First-principles data

At the r²SCAN level, tetragonal W2NiB2 (#127) shows a unscreened plasma energy of free electrons of 4.48 eV, a least unscreened plasma energy over polarisations of 4.37 eV, a sunlight absorbed by an opaque piece of 42 %, a daylight through a 10 nm film of 19 %, a width of hyperbolic range of 0.00 eV and a mean interband ε2 from 800 to 2500 nm of 36.
At the r²SCAN level, cubic BaSrMgTaO6 (#216) shows a unscreened plasma energy of free electrons of 1.80 eV, a lowest plasmon of 1.25 eV, a width of clear window above plasmon of 3.99 eV, a sunlight absorbed by an opaque piece of 81 %, a daylight through a 10 nm film of 98 % and a mean interband ε2 from 800 to 2500 nm of 2.0.
According to r²SCAN, orthorhombic La2Ni2ZnGa3 (#65) has a unscreened plasma energy of free electrons of 3.70 eV, a least unscreened plasma energy over polarisations of 2.82 eV, a lowest plasmon of 13.16 eV, a plasmonic quality −ε1/ε2 at 633 nm of 0.11, a sunlight absorbed by an opaque piece of 44 % and a daylight through a 10 nm film of 30 %.
At the r²SCAN level, orthorhombic YNiRh (#74) shows a unscreened plasma energy of free electrons of 3.85 eV, a least unscreened plasma energy over polarisations of 3.55 eV, a lowest plasmon of 10.04 eV, a plasmonic quality −ε1/ε2 at 633 nm of 0.05, a sunlight absorbed by an opaque piece of 37 % and a daylight through a 10 nm film of 19 %.